Computed values

Formula & Space group & Method & Remark & Cell volume per atom [A^3/atom] \\
\hline
YC₆ & Pm-3m & r2SCAN & doubtful & 9.6 \\